Calculated properties

compound  symmetry  method  remark  bulk modulus B [GPa]
tetragonal ordered Ba₀.₇₅Sr₀.₂₅TaIr  I4mm  PET-MAD-S 1.6 (machine-learned potential)  -  43
monoclinic ordered Cs₀.₆Rb₀.₄I  C2/m  PET-MAD-S 1.6 (machine-learned potential)  -  9
orthorhombic Mg₂Y₂Cu  Ibam  GGA-PBEsol  -  49
Hf3RuPd2  P4/mmm  PET-OMat-S (machine-learned potential)  -  159
orthorhombic Fe₅Co₆Al  Immm  EAM (force field)  -  173
monoclinic YLuH₂O₂S₂  Pm  SevenNet-l3i5 (machine-learned potential)  -  65
Ni8Pd2Al5Ga  I4/mmm  PET-OMat-S (machine-learned potential)  -  166
H6SeSBr2  R3m  vdW-DF3-opt1  doubtful: it relaxed to a cell whose proportions differ from the given one's by over 8%  19
orthorhombic Ta₂Ni₃PdAu₂  C222  GGA-PBEsol  -  231
rhombohedral Mg₃AuZn₈  R3m  PET-OMAD-S (machine-learned potential)  -  82
monoclinic SrAsP₂  Cm  MACE-MPA-0 (machine-learned potential)  -  48
V4Co2Ni3  Fmm2  PET-OMat-S (machine-learned potential)  -  206
rhombohedral Co₃PdNi  R3m  PET-OMat-S (machine-learned potential)  -  186
monoclinic Cs₂NH₅  Cm  GGA-PBEsol  -  10
monoclinic InSiTe₃  C2/m  MACE-MPA-0+D3(BJ) (machine-learned potential)  -  31
monoclinic HgAlGaSe₂  C2/m  GGA-PBEsol  -  20